First-principles data

- Sc2NiSe [Cmcm, orthorhombic]: r2SCAN meta-GGA ε2 at 0.5 eV excluding the intraband (Drude) term 49, ε2 at 0.75 eV excluding the intraband (Drude) term 20, ε2 at 1 eV excluding the intraband (Drude) term 17, ε2 at 1.25 eV excluding the intraband (Drude) term 13, ε2 at 1.5 eV excluding the intraband (Drude) term 14, ε2 at 2 eV excluding the intraband (Drude) term 11
- Hf2Co2Sn [Cmmm, orthorhombic]: r2SCAN meta-GGA 5p orbital population per Sn atom (occupied states) 3.0, normalized first moment of the occupied Sn 5p projected density of states about EF -3.16 eV
- C26H24N2O6 [P-1, triclinic]: r2SCAN+rVV10 volume 9.0 Å³/atom
- C14H8AuFeN7 [C2/m, monoclinic], Mössbauer hyperfine parameters of 57Fe: r2SCAN+rVV10 isomer shift at Fe nuclei relative to bcc Fe 0.30 mm/s, Mössbauer quadrupole splitting of iron -0.45 mm/s, EFG tensor eigenvalue Vzz for Fe -2.66 ×10²¹ V/m², asymmetry parameter η of the Fe EFG tensor 0.23
- CuInSiS4 [I-4]: r2SCAN meta-GGA effective mass of electrons 0.31 m0
- CsNdS2 [R-3m, rhombohedral]: r2SCAN+rVV10 K/μ 1.72, vl 4.13 km/s, transverse acoustic velocity 2.37 km/s, mean sound velocity vm 2.63 km/s, Debye temperature θD 250 K, κ_min 0.50 W m-1 K-1
- NH4La(C2O4)2 [P21/c]: r2SCAN+rVV10 E above hull 50 meV/atom, crystal binding energy relative to isolated atoms 5.47 eV atom⁻¹, mass per unit volume 2.94 g/cm^3
- FeGaGe [Fddd]: r2SCAN meta-GGA volume 14.6 Å³/atom
- Y2AgS [Cmcm]: r2SCAN meta-GGA optical absorption per unit volume of a small spherical particle in water between 400 and 700 nm 36 μm²/μm³, optical absorption per unit volume of a small spherical particle in water between 700 and 1350 nm 6.5 μm²/μm³
- NiNpSn2O8 [Cmmm, orthorhombic]: r2SCAN+U volume 12.4 Å³/atom
- Fe9Co7 [Pm-3m]: r2SCAN meta-GGA ε2 at 3 eV excluding the intraband (Drude) term 18, ε2 at 5 eV excluding the intraband (Drude) term 4.9
- Mg7Ga [P-6m2, hexagonal]: r2SCAN meta-GGA Mg–Mg nearest-neighbor distance 3.08 angstrom, Mg–Ga nearest-neighbor distance 3.10 angstrom
- La8RhIr5 [I-4]: r2SCAN meta-GGA EFG tensor eigenvalue Vzz for Rh -10.6 ×10²¹ V/m², asymmetry parameter η of the Rh EFG tensor 0.00
- MnFeGa [Pnma, orthorhombic]: r2SCAN meta-GGA mean atoms-in-molecules (AIM) basin volume for Mn 12.2 Å^3, mean atoms-in-molecules (AIM) basin volume for Fe 12.8 Å^3, mean atoms-in-molecules (AIM) basin volume for Ga 14.6 Å^3
- NaAuI2 [R-3m, rhombohedral]: r2SCAN+rVV10 shifted to the HSE06 gap index of refraction at 589 nm for light polarized perpendicular to the c-axis 1.82, refractive index along the c axis at 589 nm 2.26
- LaCrIrO6 [P-31c, trigonal]: r2SCAN+U energy separation to the next valence band of the same spin 0.15 eV
- TiVAs [Pnma, orthorhombic]: r2SCAN meta-GGA 4p orbital population per As atom (occupied states) 3.8, normalized first moment of the occupied As 4p projected density of states about EF -4.76 eV
- Sc3TiAs4 [Cmmm, orthorhombic]: r2SCAN meta-GGA mean atoms-in-molecules (AIM) basin volume for Sc 10.9 Å^3, mean atoms-in-molecules (AIM) basin volume for Ti 10.8 Å^3, mean atoms-in-molecules (AIM) basin volume for As 28.3 Å^3
- Fe2Ni8Ir [C2/m, monoclinic]: r2SCAN meta-GGA μ0M 1.18 T, degree of spin polarisation at the Fermi energy -65 %
- La5Cu4Ag [P4/mmm, tetragonal]: r2SCAN meta-GGA ρλ along the worst axis 15.6 ×10⁻¹⁶ Ω m²
- CsRbAgF4 [Cmcm, orthorhombic]: r2SCAN meta-GGA 2p orbital population per F atom (occupied states) 5.7, normalized first moment of the occupied F 2p projected density of states about EF -3.37 eV
- Zr5In3 [Fmmm, orthorhombic]: r2SCAN meta-GGA 4d orbital population per Zr atom (occupied states) 3.1, normalized first moment of the occupied Zr 4d projected density of states about EF -1.32 eV, 5s orbital population per In atom (occupied states) 1.1, normalized first moment of the occupied In 5s projected density of states about EF -5.95 eV, 5p orbital population per In atom (occupied states) 2.3, normalized first moment of the occupied In 5p projected density of states about EF -2.29 eV
- GdFe2Si2 [I4/mmm, tetragonal]: r2SCAN meta-GGA 3p orbital population per Si atom (occupied states) 3.1, normalized first moment of the occupied Si 3p projected density of states about EF -3.34 eV
- LiBaCeS3 [Cmcm, orthorhombic]: r2SCAN+rVV10 ΔHf -2.23 eV atom⁻¹